First-principles data

PBE run on TiAl3N4 (space group Pm-3m) finished: formation enthalpy = -1.19 eV atom⁻¹
rev-vdW-DF2 run on Ge2ZnO3 (space group P4mm) finished: formation enthalpy = -1.16 eV atom⁻¹